HSE06 on r2SCAN geometries predicts that Al2O3 (space group R-3c) (corundum-type structure, in uniaxial strain normal to (11-20), lateral lattice held) (remark: not checked against measurements; in r2SCAN an instability sets in before the peak) has an ideal strength in uniaxial strain (estimated at r2SCAN's peak strain) of 41.8 GPa. ωB97M-V//ωB97X-D3(BJ) gives the gas-phase dissociative ionization e⁻ + VS → V⁺ + S + 2 e⁻ (remark: not checked against measurements; unsure, as CCSD(T) disagrees) a thermochemical threshold energy at 0 K of 10.73 eV. ωB97M-V//ωB97X-D3(BJ) gives gaseous GeCl(OiPr) (name: chloro(isopropoxo)germanium) (remark: not checked against measurements) an adiabatic ionization energy of 9.42 eV. collision-limit rate theory on ωB97M-V//ωB97X-D3(BJ) predicts that the oxidative addition reaction Co(CH2CHCH2)(CO)2 + SiH2Cl2 → CoH(CH2CHCH2)(SiHCl2)(CO)2 in the gas phase (remark: this method missed its lab check on rates; no saddle was found, and the real rate may be far lower; a species has a lower, rearranged form; may be far slower at low pressure; the bond is only partly broken in the product) has a log10 of an upper bound on the rate constant in cm³ molecule⁻¹ s⁻¹ (100 °C, high-pressure limit) of -9.6, a log10 of an upper bound on the rate constant in cm³ molecule⁻¹ s⁻¹ (200 °C, high-pressure limit) of -9.9, a log10 of an upper bound on the rate constant in cm³ molecule⁻¹ s⁻¹ (300 °C, high-pressure limit) of -10.6 and a log10 of an upper bound on the rate constant in cm³ molecule⁻¹ s⁻¹ (400 °C, high-pressure limit) of -11.2. r²SCAN predicts that (110) cleavage of GaP (space group F-43m) (cut between atomic planes 1.93 Å apart, with Ga and P outermost on both sides) has a traction (at a rigid opening of 0.15 Å) of 10.1 GPa, a traction (at a rigid opening of 0.3 Å) of 15.8 GPa, a traction (at a rigid opening of 0.45 Å) of 18.8 GPa, a traction (at a rigid opening of 0.6 Å) of 19.8 GPa, a traction (at a rigid opening of 0.8 Å) of 19.0 GPa and a traction (at a rigid opening of 1.05 Å) of 16.2 GPa. RPBE//rev-vdW-DF2 predicts that the surface step Al(C2H5)* + H* → Al* + C2H6* on an Al3Sc(111) surface terminated by both Al and Sc has an activation barrier from the separately adsorbed reactants of 2.02 eV. HSE06 on r2SCAN geometries predicts that an H atom (neighbours Ga at 1.57 Å (which has 3 O), Zn at 1.88 Å (4 O); nearest O at 2.61 and 2.62 Å) at an O vacancy holding one H (charge +1; as H on metal; the missing O was bonded to 2 Ga and 1 Zn; nearest metals Ga at 1.8 Å, Zn at 2.0 Å, Ga at 2.5 Å, Zn at 3.1 Å and Ga at 3.3 Å) in a-GaZnO (Ga:Zn = 2:1) (remark: such values missed their lab check, which had only other elements; a learned potential made the glass) has a quadrupole coupling C_Q of ²H of 0.098 MHz and a field-gradient asymmetry η of 0.04. PW6B95-D3(BJ)//ωB97X-D3(BJ) predicts that the product complex of the gas-phase silylation Ta((CH3)3CN)(N(CH3)2)3 + SiH4 → Ta((CH3)3CN)(N(CH3)2)2(SiH3) + HN(CH3)2 (singlet) (remark: not checked against measurements) has an enthalpy at 298 K relative to the separated reactants of 13.2 kJ/mol.